compound, case, theory, remark, result
OH-terminated amorphous Al2O3 (7.2 OH nm⁻²), "reaction O-H* + Mo(PhEt)2 → O-Mo(PhEt)(PhEt·H)* (Mo(PhEt)2 = bis(ethylbenzene)molybdenum) at a full inhibitor layer of butylphosphonic acid (bound by BuPO3H2 + OH* → PC4H10O3* + H2O; 5.4 per nm²), less one molecule per cell,, 1.11 nm² cell", HSE06-D3(BJ)//r2SCAN+rVV10, "not checked against measurements; crowded by its periodic images; from a constrained structure, not a true saddle; one patch of a glass that a learned potential made; the reference layer relaxed to a lower form; the slab has a lower form", activation barrier from the adsorbed state 8.95 eV
"alpha-cristobalite SiO2 (101) surface, single silanol coverage 4.9 /nm²", "reaction O-Ru(C5H5)* + H2 → O-RuH* + CpH (co-reactant's ligand exchange; following O-H* + RuCp2 → O-Ru(C5H5)* + CpH; the grafted Ru is bonded to one O and one OH of the surface), 1.63 nm² cell", ωB97M-V//r2SCAN+rVV10, r2SCAN+rVV10 missed its lab check on barriers; a spin crossing wasn't calculated, activation energy from the adsorbed state 1.53 eV; transition-state energy relative to the separated reactants 1.15 eV; reverse barrier from the adsorbed products 0.79 eV; effective energy barrier including the desorption step (largest climb from any state to any later state) 3.22 eV